1. RbMnCrSe3 (space group P21/m): r²SCAN+rVV10 computed direct gap Eg^dir 1.23 eV
2. MgBr2·2H2O (space group C2/m): HSE06 computed direct gap Eg^dir 5.81 eV, computed E_gap with SO coupling 5.73 eV
3. AlLaGeO5 (space group C2/c): HSE06 computed direct gap Eg^dir 5.50 eV, computed E_gap with SO coupling 5.49 eV
4. Y2PmK3S6 (space group C2/m): HSE06 (remark: 4f levels left out) computed direct gap Eg^dir 3.61 eV
5. C7H12N2O2 (space group P-1): r²SCAN+rVV10 computed direct gap Eg^dir 5.03 eV
6. perovskite RhCaO3: HSE06 computed direct gap Eg^dir 0.59 eV
7. PaRbBr5 (space group C2/c): HSE06 computed direct gap Eg^dir 3.22 eV
8. Sr2Zn(SeO3)3 (space group P-1): HSE06 computed direct gap Eg^dir 5.49 eV, computed E_gap with SO coupling 5.44 eV
9. RbLiPbCl6 (space group P312): HSE06 computed direct gap Eg^dir 2.94 eV, computed E_gap with SO coupling 2.91 eV, computed smallest same-k valence-to-conduction gap with SOC 2.92 eV
10. BiMgSrH (space group P4/nmm): HSE06 computed direct gap Eg^dir 1.45 eV, computed E_gap with SO coupling 0.41 eV, computed smallest same-k valence-to-conduction gap with SOC 0.86 eV
11. SnTiMnO6 (space group P42nm): HSE06 computed direct gap Eg^dir 2.52 eV, computed E_gap with SO coupling 2.52 eV
12. NaHF2 (space group R-3m): HSE06 computed direct gap Eg^dir 9.22 eV, computed E_gap with SO coupling 9.20 eV